DFT results

Ti3W4 in R-3m, no. 166 by PBEsol -> C33 312.9 GPa, C44 83.32 GPa, Voigt-Reuss-Hill Poisson ratio ν_VRH 0.335, polycrystalline longitudinal elastic wave velocity v_l 4.987 km s⁻¹, transverse wave speed c_T in a polycrystalline solid 2.487 km s⁻¹, Debye temperature from elastic constants 331.9 K